First-principles data

| Compound | Symmetry | Case | Functional | Remark | Initial-state ΔBE(In 3d) vs. defect-free crystal (single atom at r = 2.5 Å from defect center) [eV] | Average change in indium 3d binding energy from its perfect-crystal value for 2 atoms 2.6 Å from the defect center (initial-state approximation) [eV] | Initial-state ΔBE(In 3d) vs. defect-free crystal (single atom at r = 2.7 Å from defect center) [eV] | Initial-state ΔBE(In 3d) vs. defect-free crystal (single atom at r = 3.5 Å from defect center) [eV] |
|---|---|---|---|---|---|---|---|---|
| bixbyite diindium trioxide | Ia-3 | substitutional Te impurity at the O site (Te_O), charge state 0 | r2SCAN | such values missed their lab check, which had only other elements | 0.51 | 0.43 | 0.41 | 0.10 |